Calculated properties

compound  space group  system  theory  adsorption energy of O by RPBE [eV]
CoMnN2  R3m  (11-20) surface plane, slab: large  RPBE  0.744